Simulation summary

r²SCAN predicts that YFeAl2 [Cmcm] has a rigidity modulus of 52 GPa and a Young's modulus of elasticity of 129 GPa.

r²SCAN gives KSrBe2(BO3)2F [P6_3/m] a rigidity modulus of 46 GPa and a Young's modulus of elasticity of 121 GPa.

r2SCAN+U gives NaTlRhMo2O3(PO4)3 [Pmn21] a formation energy per atom of -2.1 eV/atom.

GGA-PBEsol predicts that YFeC [P4_2/mmc] has a bulk modulus B of 142 GPa.

r2SCAN+D4 gives C14H6N6Se [P-1] a bulk modulus B of 12 GPa.

r2SCAN+rVV10 gives Cu2CdSiS4 [I-42m] a bulk modulus B of 85 GPa.

HSE predicts that SbICl2 [P-1] has a computed electronic band gap of 3.4 eV.

r²SCAN gives Na2SnOsO6 [C2/m] a rigidity modulus of 46 GPa and a Young's modulus of elasticity of 118 GPa.

r2SCAN+rVV10 predicts that Mn4SnTe2 [I4/mmm] has a maximum local moment m_max of 4.20 Bohr magnetons, a magnetization of 0.00 T and an energy change from FM to the most stable non-FM ordering of -288 meV per magnetic atom.

r²SCAN gives Ba2Ag2WTe5 [P1] a formation energy per atom of -0.9 eV/atom.

r2SCAN+U predicts that Ni2WO4(O2) [Pc] has a formation energy per atom of -1.5 eV/atom.

r²SCAN predicts that Sr2LaScO5 [P-42_1m] has a formation energy per atom of -3.4 eV/atom.